First-principles data

An O atom (bonded to 3 In at 2.01 to 2.14 Å) (the lower in coupling of 2 such) in amorphous indium-gallium oxide (3:1 In:Ga) (undefected host, quenched structure no. 7) was studied in r2SCAN with semicore states (remark: such values missed their lab check; a learned potential made the glass), where its quadrupole coupling C_Q of ¹⁷O equals 4.16 MHz.
Within LAK on r2SCAN geometries, a Ga atom (bonded to 5 O; to 4 O without the defect; 3.48 Å from the defect) at interstitial H (charge -1; as H on metal; nearest metals Zn at 1.6 Å, In at 1.9 Å, Zn at 2.5 Å, Ga at 3.5 Å and Ga at 3.5 Å) in amorphous InGaZnO4 (remark: such values missed their lab check; a learned potential made the glass; usually not the lowest form at this charge) is found to have a quadrupole coupling C_Q of ⁷¹Ga of -12.6 MHz.
Within r2SCAN on HSE06 geometries, the (Cl_{O} + C_{O}) complex in β-gallia (C2/m, no. 12) (charge 0, spin 1/2, on the O site with 3 Ga at a mean 1.91 Å and the O site with 4 Ga at a mean 2.01 Å, about Cs symmetry, nucleus: O with 3 Ga at 1.83 to 1.96 Å, 2.85 Å from the atom with the most spin, mean of 2 alike) (remark: this charge is never the stable one; in a test radical the isotropic part was over 25% off the all-electron value) is found to have an isotropic ¹⁷O hyperfine coupling a of -19.0 MHz and an axial ¹⁷O hyperfine coupling b (A∥ = a + 2b) of -4.66 MHz.
Within r2SCAN+rVV10, the reaction O-H* + Co(acac)2 → O-Co(acac)* + Hacac (first ligand exchange) on OH-terminated α-cristobalite SiO2(101), 4.9 single SiOH/nm² (1.63 nm² slab cell) (remark: this method missed its lab check on barriers; a structure isn't fully relaxed) is found to have a transition-state energy (relative to the separated reactants) of -0.92 eV.
Within r2SCAN ΔSCF on r2SCAN+rVV10 geometries, a Cl atom (bonded to 3 Au of the surface) of the adsorbed product of the step MoO2Cl2 → MoO2Cl* + Cl* on clean (111) surface of gold (θ = 0.86 nm⁻²) (remark: its lab check passed, but had no case like this; the real surface's full reconstruction is left out; the product may have lower forms) is found to have a core-level Cl 2p3/2 binding energy (from the Fermi level, calibrated to one measured line) of 197.45 eV.
Within PBEsol ΔSCF on r2SCAN+rVV10 geometries, a surface Ti atom (bonded to 5 N, and to Br of the adsorbate; 0.1 Å below the adsorbate-free surface's top heavy atom; one of 3 alike) beside reacted SiBr4 (split into Br3Si (on Ti) and Br (on Ti)) on clean TiN(100) surface (θ = 0.86 nm⁻²) (remark: its lab check passed, but had no case like this; other products may be lower) is found to have a core-level Ti 2p3/2 binding-energy shift (relative to the substrate's own line) of 0.19 eV.
Within HSE06, Sc on C's site in C (Fd-3m) (net spin 1 μB at charge 0 and 0 μB at charge -1) is found to have a transition level above valence band (0/-1) of 2.02 eV and a transition level below conduction band (0/-1) of 3.27 eV.
The recoil ejection of Mo from the surface of initially bare Mo(100), then modified (added S: 2.5 per nm²) (kick along the outward normal to the Mo atom, which has 9 Mo-Mo and 1 Mo-S bonds to the surface and lies 0.98 Å below the highest atom, 0.79 nm² cell at 0 K) was studied in r2SCAN+rVV10 on r2SCAN geometries (remark: the same calculation in r2SCAN missed its lab check on differences between elements' cohesive energies), where its frozen-atom removal energy (to take neutral Mo far away with every atom frozen) equals 6.97 eV.
La_{Hf} in hafnon (hafnium(IV) silicate) (charge 0, spin 1/2, about C1 symmetry, nucleus: Hf with 8 O at 2.03 to 2.30 Å, 2.09 Å from the atom with the most spin) was studied in r2SCAN on HSE06 geometries (remark: the defect's images may have set the spin's place), where its net spin on the atom (in its Voronoi cell) equals -0.011 electrons.
the gas-phase reaction Si(CH3)2(N(CH3)2)2 + Si(NH2)(OSiH3)3 → Si(CH3)2(NH2)(N(CH3)2) + Si(OSiH3)3(N(CH3)2) (second reactant: a molecular model of an amino group on oxide; surface modeled: silicon oxynitride) was studied in r2SCAN-D4//ωB97X-D3(BJ) (remark: not checked against measurements; part of the path wasn't followed, so the barrier may be higher), where its transition-state enthalpy at 298 K (relative to the separated reactants, singlet path) equals 91.6 kJ/mol.
Ir_{Al} in α-aluminium oxide (charge +1, spin 1/2, about C3 symmetry, nucleus: Ir with 6 O at 1.97 to 1.99 Å, part of the defect and with the most spin) was studied in PBEsol on HSE06 geometries (remark: transition-metal guests' couplings missed their lab check; much of the isotropic part may be the PAW potential's error; the PAW potential made test molecules' isotropic parts too large; the orbital term is left out, and may be large; the isotropic part lacks core polarization), where its isotropic ¹⁹³Ir hyperfine coupling a equals -45.5 MHz.
a single Al adatom on 3% biaxially tensile-strained Co(0001) was studied in r2SCAN+rVV10 (remark: not checked against measurements), where its hopping diffusion barrier in the easiest direction equals 0.153 eV.
Within r2SCAN molecular dynamics, the recoil ejection of Ge from the surface of Si0.5Ge0.5(100)-2×1:H (one per dimer atom) after H→F exchange at 4.9 per nm² (kick along the outward normal to the Ge atom, which has 2 Ge-Si and 1 Ge-Ge bonds to the surface and lies 2.62 Å below the highest atom, 1.22 nm² cell at 0 K, one trajectory after a recoil of 7.486 eV) is found to have a greatest force pulling the Ge back of 3.39 eV/Å, a rise of the Ge at the greatest force of 1.22 Å, an angle of its flight from the normal (as the Ge comes clear) of 42 degrees, a kinetic energy of its lateral motion (as the Ge comes clear) of 0.34 eV, a kinetic energy of the slab (as the Ge comes clear) of 0.37 eV and a largest displacement in the slab (as the Ge comes clear) of 1.19 Å.
interstitial H in amorphous In-Y-O with an In/Y atomic ratio of 5/1 (Fermi energy at EC, chemical potential set by ½H2) was studied in HISS (remark: a learned potential made the glass; not checked against measurements), where its standard deviation over sites of the formation energy (charge +1) equals 0.29 eV and its standard deviation over sites of the formation energy (charge -1, counting only the hydride at -1) equals 0.41 eV.
Within r²SCAN, the (v_{N} + Zn_{Al}) complex in wurtzite aluminium nitride (P63mc, no. 186) (in the q = -2 charge state) (remark: such values missed their lab check, which had only other elements) is found to have an initial-state Al 2p binding-energy shift from the perfect crystal (one atom 2.1 Å from the defect's centre) of -1.09 eV, an initial-state Al 2p binding-energy shift from the perfect crystal (one atom 2.2 Å from the defect's centre) of -0.99 eV, an initial-state Al 2p binding-energy shift from the perfect crystal (one atom 2.3 Å from the defect's centre) of -1.01 eV, an initial-state Al 2p binding-energy shift from the perfect crystal (one atom 3.0 Å from the defect's centre) of -1.09 eV, an initial-state Al 2p binding-energy shift from the perfect crystal (mean over 2 atoms 3.2 Å from the defect's centre) of -1.03 eV and an initial-state Al 2p binding-energy shift from the perfect crystal (one atom 3.3 Å from the defect's centre) of -1.04 eV.
the bond scission of adsorbed SiCl3 that gives SiCl2* and Cl* on rhodium (100) was studied in harmonic transition-state theory on RPBE//rev-vdW-DF2, where its log10 of the forward rate constant in s⁻¹ (200 °C) equals 11.7, its log10 of the forward rate constant in s⁻¹ (300 °C) equals 11.8, its log10 of the forward rate constant in s⁻¹ (400 °C) equals 11.9 and its log10 of the backward rate constant in s⁻¹ (300 °C, per site at unit coverages) equals 5.2.
Within r2SCAN with HSE06 band edges, a lead dopant on a dysprosium site in bixbyite Dy$_{2}$O$_{3}$ (on the 8a site with 6 O neighbours at a mean 2.28 Å, in the growth that favours it most, with chemical potentials relative to the elements of -1.39 eV for Pb and -7.83 eV for Dy) (remark: the defect may not keep this charge in a larger cell; the guest's 4f shell is frozen; not checked against measurements) is found to have a formation energy with Fermi level at valence band top (charge -3) of 14.39 eV.
the reaction COH* → CO* + H* on Hf/N-terminated HfN(100) was studied in harmonic transition-state theory on rev-vdW-DF2 (remark: this method missed its lab check on barriers), where its log10 of the forward rate constant in s⁻¹ (200 °C) equals 5.4, its log10 of the forward rate constant in s⁻¹ (300 °C) equals 6.7, its log10 of the forward rate constant in s⁻¹ (400 °C) equals 7.6 and its log10 of the backward rate constant in s⁻¹ (300 °C, per site at unit coverages) equals -8.1.
The (La_{Hf} + C_{O}) complex in monoclinic hafnium dioxide (4-coordinate O site, mean O–Hf bond length 2.20 Å, spin-only moments 0 μB (charge -1) and 1 μB (charge -2), charge -2 in a higher-lying local minimum) was studied in r²SCAN (remark: a lower electronic state was found; the host also self-traps holes; such values missed their lab check), where its emission width at 0 K (hole capture at charge -2) equals 0.42 eV.
near-interface N vacancy in Al2O3/GaN(0001) (distance from interface 2 0.9 Å, within GaN, (000-1) N-face in contact with Al2O3) was studied in HISS (remark: one site in one model; one charge is only metastable; includes a wider rearrangement of the stack; the same calculation in HSE06 missed its lab check), where its transition level above valence band of GaN (+1/0) equals 4.30 eV.
Al on Ge's site next to interstitial H in α-quartz GeO2 (P3121) (charge 0, C1 symmetry, local vibrational mode: the 2nd highest of 6, a bend or wag of H across its bond to O) was studied in PBEsol at r2SCAN's lattice, where its harmonic wavenumber equals 1182 cm-1.
an isolated Co adatom on Cu(111) with 25% Sn in the top layer was studied in PBEsol (remark: not checked against measurements; the added element's arrangement is assumed), where its hopping diffusion barrier in the easiest direction equals 0.458 eV.
An O atom (in C5H5MgO3; bonded to 2 O) of the adsorbed product of the step O-Mg(C5H5)* + O3 → O-Mg(C5H5O3)* (earlier: MgCp2 binds at O-H and loses Cp as CpH) on hydroxyl-covered MgO(111) bearing 13.1 bridge-bonded OH per nm² (θ = 1.09 nm⁻²) was studied in r2SCAN on r2SCAN+rVV10 geometries (remark: the product may have lower forms), where its Bader charge of O (ground state) equals -0.07 e.
Within rev-vdW-DF2, an ordered monolayer of the thiol C10H5F17S (R-SH → RS* + ½ H2, R = 1H,1H,2H,2H-perfluorodecyl) on (111) face of bare iridium (2.62 molecules/nm², 1 per cell) (remark: not checked against measurements) is found to have a work function of the uncoated surface of 5.79 eV.